Computed values

According to PET-OMAD-S (machine-learned potential), ordered SrS0.5Te0.5 (R-3m) has a cell volume per atom of 31.0 A^3/atom.